DFT results

cassiterite (SnO2), silver-on-tin substitution, charge +1, atom: Sn with 6 O at 2.05 to 2.08 Å, 3.2 Å from the defect; HSE06 ΔSCF on r2SCAN geometries (remark: such values missed their lab check, which had only other elements); Sn 3d BE shift vs. pristine crystal: 0.33 eV